| Compound | Space group | Theory | Result | experimental value |
|---|---|---|---|---|
| LaRh2IrAl4 | R-3m | r2SCAN meta-GGA | imaginary part of the interband dielectric function at 0.5 eV 42; imaginary part of the interband dielectric function at 0.75 eV 30; imaginary part of the interband dielectric function at 1 eV 35; imaginary part of the interband dielectric function at 1.25 eV 23; imaginary part of the interband dielectric function at 1.5 eV 15; imaginary part of the interband dielectric function at 2 eV 12 | - |
| Rb2ZrW3O12 | C2 | r2SCAN meta-GGA | electron density-of-states effective mass 4.7 mₑ; NC (300 K) 2.5e+20 cm⁻³; energy distance from the lowest conduction band to the next 0.60 eV; hole effective mass mh* 3.2 mₑ; hole density-of-states effective mass 6.9 mₑ; NV (300 K) 4.6e+20 cm⁻³ | - |
| Sr4BiNTe | Cmcm | r2SCAN+rVV10 | c-axis electron effective mass 0.24 mₑ; electron effective mass along a 0.25 mₑ; electron effective mass me* along the b direction 0.88 mₑ | - |
| CsHB2P2O9 | P2_1/c | r2SCAN meta-GGA | energy above the convex hull 0.0 meV/atom; crystal binding energy relative to isolated atoms 5.56 eV per atom; mass per unit volume 3.18 g/cm^3 | Cs(B2P2O8(OH)) (phase not stated): density = 3.189 g/cm³ (monoclinic, X-ray density) |